## orthorhombic ordered Cd0.4Zn0.6S0.8Se0.2 (No. 44)
DFT (PBEsol) results
calculated band gap: 1.20 eV

## trigonal ordered GeS1.5Te0.5 (No. 156)
rVV10 results
calculated band gap: 0.00 eV

## rhombohedral Ta2W4Ru (No. 166)
DFT-LDA results
calculated band gap: 0.00 eV

## AlCu (P6/mmm), +2.4% uniaxial strain along [1-100], other dimensions held
HSE06 hybrid DFT results
calculated band gap: 0.00 eV
measured: unstrained AlCu (body-centered orthorhombic): band gap 0 eV (metallic, no gap)